With r2SCAN+rVV10, we obtain for a w-Al0.67Sc0.33N(0001) capacitor (Pt(111) electrodes, shorted, V = 0) (8 cation planes thick, ordered alloy with zigzag chains of the rarer cation, fcc Pt strained to fit the film, abrupt single-domain model, polarized from bottom to top, with one added N atom in the layer of cation plane 3 from the bottom, one per 55 Å², neutral cell, planes counted from the interface that the polarization points away from) (remark: not checked against measurements) a mean net Bader charge on the cations of cation layer 1 of 2.23 e, a mean net Bader charge on the cations of cation layer 2 of 2.23 e, a mean net Bader charge on the cations of cation layer 3 of 2.22 e, a mean net Bader charge on the cations of cation layer 4 of 2.23 e, a mean net Bader charge on the cations of cation layer 5 of 2.23 e and a mean net Bader charge on the cations of cation layer 6 of 2.23 e.